DFT results

We ran r2SCAN with a full core hole on an O atom (neighbours Ga at 1.84 Å (which has 4 O), Zn at 1.91 Å (4 O), Zn at 2.24 Å (4 O), In at 2.27 Å (5 O)) in amorphous InGaZnO4 (defect-free, quenched sample 2, 1 eV broadening, energy scale calibrated to ZnO's measured peak) (remark: such values missed their lab check; a learned potential made the glass) and found that its O K-edge absorption onset at a cross section of 0.25 Mb is 532.33 eV, its absorption-weighted mean photon energy ⟨E⟩ at the O K edge from 528 to 548 eV is 538.43 eV, its O K-edge XAS peak position (1st of 4 peaks) is 534.3 eV, its energy position of oxygen K-edge XANES peak 2 of 4 is 536.2 eV, its energy position of peak 3 of 4 in the O K-edge absorption spectrum is 538.5 eV and its E_peak (O K-edge XAS, peak 4 of 4) is 544.4 eV.